formula & symmetry & case & functional & remark & result \\
\hline
alpha-quartz GeO$_{2}$ & #152 & silicon on the oxygen site & DD-RSH-CAM & this charge state isn't settled & nearest-neighbour distance d$_{NN}$ of Si (neighbour: O), charge +1 1.57 Å; distance of the Si atom from the lattice site, charge +1 2.40 Å; nearest-neighbour distance d$_{NN}$ of Si (neighbour: O), charge 0 1.59 Å; distance of the Si atom from the lattice site, charge 0 2.29 Å; nearest-neighbour distance d$_{NN}$ of Si (neighbour: Ge), charge -2 2.26 Å; distance of the Si atom from the lattice site, charge -2 1.15 Å \\
β-Ga2O3 & C2/m & Si on Ga's site, on the 4i site with 4 O neighbours at a mean 1.85 Å & r2SCAN meta-GGA & - & nearest-neighbour distance d$_{NN}$ of Si (neighbour: O), charge +1 1.65 Å; distance of the Si atom from the lattice site, charge +1 0.02 Å \\
m-ZrO$_{2}$ & - & silicon on the oxygen site, substitutional on Wyckoff letter e (multiplicity 4), CN(Zr) = 3, CN(O) = 1, overall mean neighbour distance 2.21 Å & DD-RSH-CAM & - & nearest-neighbour distance d$_{NN}$ of Si (neighbour: O), charge 0 1.73 Å; distance of the Si atom from the lattice site, charge 0 1.32 Å; nearest-neighbour distance d$_{NN}$ of Si (neighbour: Zr), charge -2 2.47 Å; distance of the Si atom from the lattice site, charge -2 1.18 Å; nearest-neighbour distance d$_{NN}$ of Si (neighbour: Zr), charge -3 2.46 Å; distance of the Si atom from the lattice site, charge -3 1.28 Å \\
ZrHfO$_{4}$ & #4 & silicon on the hafnium site, ordered alloy & r2SCAN meta-GGA & this charge state isn't settled & nearest-neighbour distance d$_{NN}$ of Si (neighbour: O), charge +4 1.70 Å; distance of the Si atom from the lattice site, charge +4 0.74 Å; nearest-neighbour distance d$_{NN}$ of Si (neighbour: O), charge +3 1.70 Å; distance of the Si atom from the lattice site, charge +3 0.74 Å; nearest-neighbour distance d$_{NN}$ of Si (neighbour: O), charge +2 1.68 Å; distance of the Si atom from the lattice site, charge +2 0.53 Å \\